First-principles data

Compound	Case	Method	Remark	Work function (WF) of the surface with the adsorbed species [eV]
Ru(0001) (clean surface)	intact adsorbed SiH2(NEt2)2, coverage 0.63 per nm²	r2SCAN on r2SCAN+rVV10 geometries	at best metastable, as a reacted form is lower	4.11
Ir(111) (clean surface)	intact adsorbed BMe3, coverage 0.98 per nm²	r2SCAN on r2SCAN+rVV10 geometries	at best metastable, as a reacted form is lower	4.46
bare Pt(111)	reacted SiH2Cl2 (split into Cl2Si (on Pt) and 2 × H (on Pt)), coverage 0.94 per nm²	r2SCAN on r2SCAN+rVV10 geometries	other products may be lower	5.66
bare θ-TaN(0001), ending in Ta	reacted SiMe2(NMe2)2 (split into C4H12NSi (on Ta) and C2H6N (on Ta)), coverage 1.12 per nm²	r2SCAN on r2SCAN+rVV10 geometries	the surface is metastable, as it has a lower form; other products may be lower	3.10